Computed values

r²SCAN predicts that ZrHf₃N₂ (P3̄m1, no. 164) has a near-Fermi-level density of states (DOS, window half-width ≈ 0.4 eV) of 0.600 states/eV per atom.